Calculated properties

We ran r2SCAN+rVV10 on Cr on the P site in Ag₃PSe₄ (space group Pmn2₁) (1 of 4 replaced) (remark: doubtful: it includes the strain energy of another functional's geometry) and found that its energy of substitution is -0.24 eV.
When Cd substituting for Ga in In2GaSb3 (space group C2/m) (1 in 4) is calculated with LDA (remark: doubtful: it includes the strain energy of another functional's geometry), the energy of substitution is -0.02 eV.
We ran r²SCAN on Au on the Hf site (13-fold site) in Hf₃Te₂ (space group I4/mmm) (1 of 15 replaced) (remark: doubtful: it includes the strain energy of another functional's geometry) and found that its energy of substitution is 0.74 eV.
We ran PBEsol on Al on the Ga site in CrIrGa₂ (space group Fm3̄m) (1 of 16 replaced) and found that its energy of substitution is -0.55 eV.
When Ba on the Sr site in SrSi₂ (space group R3̄m) (1 of 8 replaced) is calculated with HSE06, the energy of substitution is 0.14 eV.
We ran PET-MAD-S 1.6 (machine-learned potential) on Ca substituting for Mg (site 3 of 3) in Mg5In (space group C2/m) (1 in 45) and found that its energy of substitution is -0.10 eV.
When Pb substituting for Pd in PdSe2 (space group Pa-3) (1 in 8) is calculated with r²SCAN (remark: doubtful), the energy of substitution is 0.58 eV.
When Ta substituting for Y in YScPt2 (space group P21/m) (1 in 8) is calculated with r²SCAN, the energy of substitution is 1.92 eV.
When Na on the Al site in D0c Pt₃Al (1 of 8 replaced) is calculated with HSE06, the energy of substitution is 3.22 eV.
We ran r²SCAN on Ta substituting for Ag (site 1 of 2) in Ag3PS4 (space group Pmn21) (1 in 12) and found that its energy of substitution is 0.46 eV.
When Sb substituting for Bi in Sc4BiAs2 (space group P21/m) (1 in 4) is calculated with r²SCAN, the energy of substitution is -0.54 eV.
We ran PBEsol on In on the Ru site (site 1 of 2) in Ru₂IrCo₃ (space group Amm2) (1 of 12 replaced) and found that its energy of substitution is 0.75 eV.
When Pt on the Ge site in β-MoGe₂ (space group I4/mmm) (1 of 18 replaced) is calculated with rVV10 (remark: doubtful: it includes the strain energy of another functional's geometry), the energy of substitution is 0.80 eV.
We ran r²SCAN on Pb on the In site (site 1 of 2) in ordered In₀.₇₅Al₀.₂₅As (space group Amm2) (1 of 12 replaced) and found that its energy of substitution is 1.38 eV.
When Ge substituting for Al in VMnFeAl (space group F-43m) (1 in 8) is calculated with SevenNet-0 (machine-learned potential), the energy of substitution is -0.04 eV.
We ran optB88-vdW on Ir on the Co site in ZrCoNiSn (space group F4̄3m) (1 of 8 replaced) (remark: doubtful: it includes the strain energy of another functional's geometry) and found that its energy of substitution is -0.44 eV.
We ran BEEF-vdW on Ir on the Co site (site 1 of 3) in RuCo₅Al₆ (space group C2/m) (1 of 15 replaced) (remark: doubtful: it includes the strain energy of another functional's geometry) and found that its energy of substitution is -0.70 eV.
When Zn on the Ga site (site 1 of 3) in ordered In₀.₅Ga₀.₃₇₅Al₀.₁₂₅Sb (space group Pm) (1 of 6 replaced) is calculated with AM05 (remark: doubtful: it includes the strain energy of another functional's geometry), the energy of substitution is 0.66 eV.
When W substituting for Mo in Mo2Cr3Fe (space group R-3m) (1 in 8) is calculated with HSE06, the energy of substitution is -0.12 eV.
When N on the O site (site 1 of 7) in Y₃TaO₇ (space group P1̄) (1 of 28 replaced) is calculated with HSE06, the energy of substitution is 5.34 eV.
When Mg substituting for Ni in Ni3Si (space group Pm-3m) (1 in 24) is calculated with r²SCAN, the energy of substitution is 0.92 eV.
We ran r²SCAN on Pb on the Lu site in LiLuC₂O₆ (space group R3̄) (1 of 4 replaced) and found that its energy of substitution is 7.71 eV.
When Au on the Pd site (next to 6 Pd, 1 Pt and 5 Sb) in PtPd₃Sb (space group C2/m) (1 of 18 replaced) is calculated with r²SCAN, the energy of substitution is 0.71 eV.
We ran r2SCAN+D3(BJ) on I substituting for Te (site 2 of 3) in Mo4S2Se3Te3 (space group P1) (1 in 6) and found that its energy of substitution is 0.78 eV.